Formula & Symmetry & System & Functional & Remark & Result \\
\hline
SnTe$_{8}$Zr$_{3}$ & P6$_{3}$mc, hexagonal & neutral Sn on the Te site (site 4 of 4), 24-atom host supercell & HSEsol & - & density of electronic states g(E) within roughly 0.4 eV on either side of the Fermi level 0.288 states/eV per atom \\
LaSi$_{3}$Sr & Cmcm, orthorhombic & neutral Si self-interstitial, 30-atom host supercell & BLYP & - & density of electronic states g(E) within roughly 0.4 eV on either side of the Fermi level 0.518 states/eV per atom \\
LaYCu2 & Fm-3m & Ni substituting for Cu, 1 in 16 & AM05 & - & density of electronic states g(E) within roughly 0.4 eV on either side of the Fermi level 0.889 states/eV per atom \\
FeSi-type AlPt & - & Ru replacing Pt, sublattice concentration 1/16 & r2SCAN & - & density of electronic states g(E) within roughly 0.4 eV on either side of the Fermi level 0.314 states/eV per atom \\
AlCaMg & C2/m, monoclinic & - & r2SCAN & - & density of electronic states g(E) within roughly 0.4 eV on either side of the Fermi level 0.530 states/eV per atom \\
Hf4S3Se3Te2 & P3m1 & neutral Hf vacancy (site 1 of 4), 36-atom cell & rev-vdW-DF2 & - & density of electronic states g(E) within roughly 0.4 eV on either side of the Fermi level 0.378 states/eV per atom \\
MoPt$_{3}$Ru$_{3}$Ta & P-6m2, hexagonal & Ag replacing Ru, sublattice concentration 1/9 & PBEsol & - & density of electronic states g(E) within roughly 0.4 eV on either side of the Fermi level 0.622 states/eV per atom \\
B11 AuTi & P4/nmm, tetragonal & - & r2SCAN+SOC & - & density of electronic states g(E) within roughly 0.4 eV on either side of the Fermi level 0.531 states/eV per atom \\
GaB2As2Sb & Cm & neutral F interstitial, 30-atom cell & HSE06 & - & density of electronic states g(E) within roughly 0.4 eV on either side of the Fermi level 0.066 states/eV per atom \\
Al$_{3}$CrGe$_{2}$Hf$_{3}$ & P31m, trigonal & neutral vacancy on the Hf sublattice, 27-atom host supercell & PBEsol & - & density of electronic states g(E) within roughly 0.4 eV on either side of the Fermi level 0.498 states/eV per atom; spin polarization around the Fermi energy -22.64 %; total spin magnetic moment of the cell 3.116 Bohr magnetons; maximum local spin moment 1.765 Bohr magnetons \\
Au$_{4}$Mg$_{2}$Ni & I4/mmm, tetragonal & neutral vacancy on the Ni sublattice, 28-atom host supercell & SOGGA & - & density of electronic states g(E) within roughly 0.4 eV on either side of the Fermi level 0.355 states/eV per atom \\
CGe$_{2}$Si$_{3}$ & Imm2, orthorhombic & - & PBEsol & - & density of electronic states g(E) within roughly 0.4 eV on either side of the Fermi level 0.107 states/eV per atom \\
PdAuNiSn2 & P3m1 & Sb substituting for Sn (next to 3 Ni and 3 Pd), 1 in 12 & r2SCAN & - & density of electronic states g(E) within roughly 0.4 eV on either side of the Fermi level 0.363 states/eV per atom \\
Al$_{5}$As$_{3}$InP$_{3}$ & P3m1, trigonal & Sn replacing Al (site 4 of 5), 6.67% Sn doping & HSE06 & - & density of electronic states g(E) within roughly 0.4 eV on either side of the Fermi level 0.164 states/eV per atom \\
CoIn$_{2}$Sc$_{3}$ & P4/mmm, tetragonal & neutral vacancy on the In sublattice, 24-atom host supercell & HSE06 & - & density of electronic states g(E) within roughly 0.4 eV on either side of the Fermi level 0.349 states/eV per atom; spin polarization around the Fermi energy -1.36 %; total spin magnetic moment of the cell 2.313 Bohr magnetons; maximum local spin moment 1.802 Bohr magnetons \\
As$_{6}$Mo$_{3}$Nb & Cm, monoclinic & neutral Nb on the As site (site 6 of 6), 30-atom host supercell & r2SCAN & - & density of electronic states g(E) within roughly 0.4 eV on either side of the Fermi level 0.439 states/eV per atom \\
GaIn$_{8}$Mg$_{6}$ & R-3, rhombohedral & neutral In self-interstitial, 30-atom host supercell & rVV10 & - & density of electronic states g(E) within roughly 0.4 eV on either side of the Fermi level 0.407 states/eV per atom \\
ordered In$_{0.75}$Ga$_{0.25}$Bi & P-43m, cubic & Al replacing Ga, sublattice concentration 1/4 & HSE06 & - & density of electronic states g(E) within roughly 0.4 eV on either side of the Fermi level 0.339 states/eV per atom \\
In$_{4}$SrY$_{3}$ & P4/mmm, tetragonal & neutral vacancy on the In sublattice, 32-atom host supercell & HSE06 & - & density of electronic states g(E) within roughly 0.4 eV on either side of the Fermi level 0.500 states/eV per atom \\
NbS$_{10}$Sn$_{3}$Ti & P3m1, trigonal & neutral vacancy on the Sn sublattice (site 1 of 3), 45-atom host supercell & r2SCAN+D3(BJ) & - & density of electronic states g(E) within roughly 0.4 eV on either side of the Fermi level 0.420 states/eV per atom \\
TaSnPtS6 & P1 & V substituting for Ta, 1 in 4 & rVV10 & doubtful: it relaxed to a cell whose proportions differ from the given one's by over 8% & density of electronic states g(E) within roughly 0.4 eV on either side of the Fermi level 0.306 states/eV per atom; spin polarization around the Fermi energy 8.73 %; total spin magnetic moment of the cell 2.492 Bohr magnetons; maximum local spin moment 1.798 Bohr magnetons \\
ordered Hf$_{0.2}$Ti$_{0.8}$Se$_{1.6}$Te$_{0.4}$ & P-3m1, trigonal & Zr replacing Ti (site 1 of 2), sublattice concentration 1/12 & rVV10 & - & density of electronic states g(E) within roughly 0.4 eV on either side of the Fermi level 0.466 states/eV per atom \\
La4Au3Ag & Pm & - & r2SCAN & - & density of electronic states g(E) within roughly 0.4 eV on either side of the Fermi level 0.839 states/eV per atom \\
ScPd2In2 & P-3m1 & - & LDA & - & density of electronic states g(E) within roughly 0.4 eV on either side of the Fermi level 0.374 states/eV per atom \\
AlPt$_{6}$Sc & P4/mmm, tetragonal & Ga replacing Pt (next to 4 Al and 8 Pt), sublattice concentration 1/24 & HSE06 & - & density of electronic states g(E) within roughly 0.4 eV on either side of the Fermi level 0.352 states/eV per atom \\
Si5C & Cmc21 & O substituting for C, 1 in 6 & GFN1-xTB (tight binding) & - & density of electronic states g(E) within roughly 0.4 eV on either side of the Fermi level 0.156 states/eV per atom \\
Sb$_{5}$SeY$_{6}$ & C2/m, monoclinic & - & vdW-DF-cx & - & density of electronic states g(E) within roughly 0.4 eV on either side of the Fermi level 0.237 states/eV per atom \\
In4N3P & P3m1 & neutral P vacancy, 32-atom cell & v2-sregTM & - & density of electronic states g(E) within roughly 0.4 eV on either side of the Fermi level 0.110 states/eV per atom \\
C$_{3}$Hf$_{5}$Sn$_{2}$ & P-1, triclinic & neutral Sn on the Hf site (site 2 of 3), 30-atom host supercell & r2SCAN & - & density of electronic states g(E) within roughly 0.4 eV on either side of the Fermi level 0.293 states/eV per atom \\
Al$_{2}$CaCu$_{2}$ & I4/mmm, tetragonal & neutral vacancy on the Cu sublattice (4-fold site), 30-atom host supercell & vdW-DF2 & - & density of electronic states g(E) within roughly 0.4 eV on either side of the Fermi level 0.481 states/eV per atom \\
ScPtSn & P-62m & - & WC & - & density of electronic states g(E) within roughly 0.4 eV on either side of the Fermi level 0.340 states/eV per atom \\
InMg$_{2}$Pd$_{9}$ & P4/mmm, tetragonal & Sn replacing In, sublattice concentration 1/4 & HSE06 & - & density of electronic states g(E) within roughly 0.4 eV on either side of the Fermi level 0.582 states/eV per atom \\